Computed values

When unstrained C (diamond, Fd-3m) is measured, the thermal conductivity is 2000 W/(m K) (type I) and the thermal conductivity is 2000 W/(m K) (293 K).
Q: What does PET-OMAD-S (machine-learned potential) give for cubic carbon (Fd-3m, #227) (ε_biax = +1.6% in the (001) plane)?
A: The average κL at 300 K is 1803 W/m·K, the phonon thermal conductivity κph in the plane normal to c at 300 K is 1813 W/m·K, the κL along the c axis at 300 K is 1783 W/m·K and the directionally averaged lattice thermal conductivity at 300 K without isotope scattering is 2438 W/m·K.

Task: estimate the PET-OMat-S (machine-learned potential) result for tetragonal B3 P2 Sb1 (I-4m2, #119).
Answer: average κL at 300 K 143.9 W/m·K, phonon thermal conductivity κph in the plane normal to c at 300 K 175.5 W/m·K and directionally averaged lattice thermal conductivity at 300 K without isotope scattering 167.7 W/m·K

As measured, BN (F-43m) has a thermal conductivity of 7.4 W/(cm K), or 740 W/(m K) (zincblende).
Task: estimate the DFT-PBEsol result for BN (F-43m).
Answer: average κL at 300 K 899.3 W/m·K and directionally averaged lattice thermal conductivity at 300 K without isotope scattering 1902 W/m·K

Experiment gives BP (F-43m) a thermal conductivity of 4.6 W/(cm K) (zincblende).
Q: What does PET-OMAD-S+D3(BJ) (machine-learned potential) give for zinc-blende boron phosphide?
A: The average κL at 300 K is 475.9 W/m·K and the directionally averaged lattice thermal conductivity at 300 K without isotope scattering is 529.9 W/m·K.